* monoclinic Cd1 Cl1 I2 in C2: DFT (PBEsol) mean distance from I to its 2 nearest neighbours 2.742 Å, mean distance from Cl to its 2 nearest neighbours 2.566 Å
* orthorhombic Br5 Ca2 I1 K2 in Amm2: HSE06 hybrid DFT mean distance from I to its 2 nearest neighbours 3.131 Å
* monoclinic Fr2 I5 Na3 in C2/m: DFT (PBEsol) mean distance from I to its 2 nearest neighbours 3.152 Å
* Cs2Cu2Cl2IBr in Amm2: r2SCAN meta-GGA mean distance from I to its 2 nearest neighbours 2.593 Å
* orthorhombic Br1 Ca2 I5 K2 in Amm2: HSE06 hybrid DFT mean distance from I to its 2 nearest neighbours 3.157 Å
* orthorhombic Ba1 Br1 I1 O4 in Aea2: r2SCAN meta-GGA mean distance from I to its 2 nearest neighbours 1.869 Å
* AlClIBr in P1: r²SCAN+D3(BJ) mean distance from I to its 2 nearest neighbours 2.708 Å
* triclinic Br1 Cl4 I3 N4 in P-1: r²SCAN+D3(BJ) mean distance from I to its 2 nearest neighbours 2.565 Å